Computed values

When CH3C(CH3)NH adsorbed on N/Ti-terminated TiN(100) is calculated with rev-vdW-DF2, the nearest surface Ti distance from adsorbate N is 2.23 Å, the intra-adsorbate C–C bond length is 1.50 Å and the internal C-N bond length of the adsorbate is 1.29 Å.